DFT results

The reaction MoO2Cl2 → MoO2Cl* + Cl* at a full inhibitor layer of butanal (bound by butanal → C4H7O* + ½ H2; 5.9 per nm²) on bare Mo(110) surface (supercell area 1.54 nm², p_gas = 10 Pa) was studied in transition-state theory on rev-vdW-DF2//r²SCAN+rVV10 (remark: not checked against measurements; from a constrained structure, not a true saddle; the adsorbed precursor is ionized, so this holds only at about one per cell; the inhibitors move aside, over an unknown barrier; the product can fall back, so it assumes a further step that takes 1 s; with estimated vibrations), where its log10 of the net turnover frequency in s⁻¹ at 250 °C, neglecting competing reactions equals -22.3, its log10 of the net turnover frequency in s⁻¹ at 400 °C, neglecting competing reactions equals -20.5 and its log10 of the net turnover frequency in s⁻¹ at 550 °C, neglecting competing reactions equals -19.3. Within r²SCAN + Boltzmann transport with a constant relaxation time, Ni3Sn [Pmmn, #59] (crystal structure from r2SCAN, cell edges a, c, b in order of increasing length) (remark: this method missed its lab check on Hall coefficients for a constant mean free path; the mean Hall coefficient's sign depends on the scattering that is assumed) is found to have an ordinary RH (B ∥ a, B → 0, 295 K) of 0.132 ×10⁻¹⁰ m³/C, a 295 K ordinary Hall coeff. (low field, B along b, − for electrons, + for holes) of -0.206 ×10⁻¹⁰ m³/C, an ordinary weak-field Hall coefficient at 295 K with the field along the c axis (negative for electron-like carriers) of 0.497 ×10⁻¹⁰ m³/C and an ordinary ⟨RH⟩ (295 K, B → 0, orientation average) of 0.141 ×10⁻¹⁰ m³/C. An O atom (neighbours Ga at 1.88 Å (which has 4 O), Ga at 1.89 Å (3 O), Ga at 1.95 Å (5 O); 3.02 Å from the defect) at an O vacancy (charge +1; the missing O was bonded to 2 Ga and 1 Zn; nearest metals Ga at 1.9 Å, Ga at 2.0 Å, Zn at 2.5 Å, Ga at 3.0 Å and Ga at 3.2 Å) in amorphous gallium-zinc oxide (5:1 Ga:Zn) was studied in LAK on r²SCAN geometries (remark: a learned potential made the glass; this form is never the stable one in HSE06), where its local s spin magnetization inside the PAW sphere equals 0.007 electrons and its p-projected spin density integrated over the atomic PAW sphere equals 0.043 electrons. A Ga atom (bonded to 4 O; to 5 O without the defect; 2.36 Å from the defect) at an O vacancy (charge 0; the missing O was bonded to 2 In, 1 Ga and 1 Zn; nearest metals In at 2.0 Å, In at 2.1 Å, Ga at 2.4 Å, Zn at 2.4 Å and In at 3.2 Å) in amorphous InGaZnO4 (a-InGaZnO4) was studied in LAK on r²SCAN geometries (remark: such values missed their lab check; a learned potential made the glass), where its C_Q (e²qQ/h) of ⁷¹Ga equals -13.5 MHz. A Cl atom (in Cl3Ge; bonded to Ge; one of 2 alike) of reacted GeCl4 (split into Cl3Ge (on Co and Si) and Cl (on Co and Si)) on uncovered (111) face of CoSi2 with a terminal silicon–cobalt–silicon trilayer (at a coverage of 0.91/nm²) was studied in r²SCAN ΔSCF on r²SCAN+rVV10 geometries (remark: not checked against measurements; other products may be lower), where its ΔEB(Cl 2p3/2) relative to Ge-bonded Cl in GeCl4 gas with the surface's pre-adsorption work function added equals -2.75 eV, its initial-state component of the Cl 2p3/2 binding energy shift with respect to Cl bound to Ge in gaseous GeCl4, vacuum-referenced by adding the adsorbate-free surface's work function equals -0.41 eV and its final-state contribution to the Cl 2p3/2 core-level shift relative to Cl bonded to Ge in gas-phase GeCl4, with the work function of the adsorbate-free surface added equals -2.34 eV. Within rev-vdW-DF2, the (211) facet of scandium trialuminide (Al3Sc) [Pm-3m, #221] (outer planes as cut: Al2/AlSc/Al2/AlSc at depths of 0.0/0.8/1.7/2.5 Å) (remark: not checked against measurements) is found to have an E_surf (at mid-range chemical potentials) of 1.57 J/m^2, an E_surf (Al-poor limit) of 1.65 J/m^2 and an E_surf (Al-rich limit) of 1.49 J/m^2. a coherent epitaxial Cu layer on clean MgO(100) was studied in r²SCAN+rVV10 (remark: this method missed its lab check on wetting), where its layer 1 addition energy per atom, relative to the equilibrium bulk metal (negative: wets) equals 1.81 eV, its per-atom energy of added monolayer 2 with the unstrained bulk metal as zero equals -0.36 eV, its per-atom energy of added monolayer 3 with the unstrained bulk metal as zero equals 0.20 eV, its Δγ for the first monolayer, bulk-metal reference equals 3.29 J/m^2 and its monolayer binding energy per adatom, relative to atoms in vacuum, for the first ML (> 0 if bound) equals 2.33 eV. Within transition-state theory on r²SCAN+rVV10, the reaction SiMe3(NEt2) → SiMe3* + NEt2* (SiMe3(NEt2) = (diethylamino)trimethylsilane) on a-Al2O3 slab with 7.2 surface OH per nm² (supercell area 1.11 nm², p_gas = 10 Pa) (remark: this method missed its lab check on sticking probabilities; one patch of a glass that a learned potential made; the slab has a lower form; with estimated vibrations) is found to have a log10 of the first-order pre-exponential factor for reaction of the adsorbed species in s⁻¹ at 250 °C of 11.1 and a base-10 logarithm of the unimolecular rate constant from the adsorbed state in s⁻¹ at 250 °C of -3.7. the gas-phase ion-pair formation e⁻ + SnFI2 → SnI2⁺ (rearranged) + F⁻ + e⁻ was studied in CCSD(T)//ωB97X-D3(BJ) (remark: not checked against measurements), where its 0 K thermochemical threshold energy equals 8.57 eV. Within DFT-HSE06, H in an interstitial position paired with a N-for-O substitution in alpha-quartz silicon(IV) oxide [P3221, #154] (ground-state structure at each charge state q) (remark: the supercell may bias an open shell's anisotropy; not checked against measurements) is found to have a change in charged-state formation energy at EF = VBM, q = +1, hydrostatic ΔV/V = -1.5% of 8 meV, a change in charged-state formation energy at EF = VBM, q = +1, hydrostatic ΔV/V = +1.5% of -4 meV, a change in defect formation energy at -2% biaxial strain in the (001) plane for charge state +1, with the Fermi level at the VBM of -3 meV, a change in defect formation energy at +2% biaxial strain in the (001) plane for charge state +1, with the Fermi level at the VBM of 20 meV, an E_form(ε = -1%) − E_form(ε = 0), uniaxial σ ∥ [100], q = +1, EF = EV, lowest-energy orientation of -12 meV and an E_form(ε = +1%) − E_form(ε = 0), uniaxial σ ∥ [100], q = +1, EF = EV, lowest-energy orientation of 4 meV. a single N dopant replacing a host atom 3.0 Å under the Ru(10-10) surface (structural relaxation displaces nitrogen from the site) was studied in rev-vdW-DF2, where its vertical position of N above the clean surface's outermost atoms equals -3.73 angstrom, its N off-centering distance equals 1.77 angstrom, its shortest N–Ru distance equals 1.97 angstrom, its N Bader charge equals -0.95 e and its Δr_max (host atoms) equals 0.13 angstrom. Within r²SCAN on r²SCAN+rVV10 geometries, one Ar atom in borophosphosilicate glass with three B and two P to 14 Si (modelled as Si28B6P4O75) (at one cell's bottleneck, in a ring of 7 Si, 1 B, 3 P and 11 O atoms, centred 2.36 Å from the nearest atom of the undisturbed glass, closest contact Ar to O 2.69 Å) (remark: not checked against measurements; the glass is a bond-switching model) is found to have an activation energy of permeability (peak of the lowest-barrier path across the glass, gas-phase reference) of 0.94 eV and a migration barrier from the lowest-energy site to the highest saddle point on the most favorable path through the glass of 0.99 eV. [CdCl(H2O)5]⁺ + Cl⁻ ⇌ [CdCl2(H2O)4] + H2O in water was studied in DLPNO-CCSD(T)/CBS//B3LYP-D4 plus ωB97M-V/SMD solvation with no outer waters (remark: the same calculation in ωB97M-V/SMD missed its lab check; the method's mean absolute error on like measurements is 9.5 log units), where its log10 of the association constant at 25 °C equals 9.0. Within r²SCAN+rVV10, an isolated slab with 10 metal-atom layers built from bulk ferroelectric Pca21 ZrO2 in the (111) orientation (polar axis [001], no adsorbates) (remark: not checked against measurements) is found to have an effective coordination number in cation layer 7, counted from the positively polarized surface of 6.5, an effective coordination number in cation layer 8, counted from the positively polarized surface of 6.5, an effective coordination number in cation layer 9, counted from the positively polarized surface of 6.6 and an effective coordination number in cation layer 10, counted from the positively polarized surface of 5.6. the reaction ZrF(NH2)(g) → ZrF(g) + NH2(g) was studied in PBE0-D3(BJ)//ωB97X-D3(BJ) (remark: not checked against measurements; a ground state's spin is unsure), where its 0 K bond dissociation energy equals 4.45 eV. Within ωB97M-V//ωB97X-D3(BJ), formation of the NCO⁻ fragment ion from gas-phase In(NCO)3⁻ by neutral loss of In(NCO)2 (remark: not checked against measurements) is found to have a ΔE of dissociation at 0 K of 2.83 eV.